r²SCAN predicts that VNbTa2O10 (Pm) (1.5 GPa) has a longest distance from O to its first shell of neighbours of 2.207 Å and a change in volume of -0.835 %.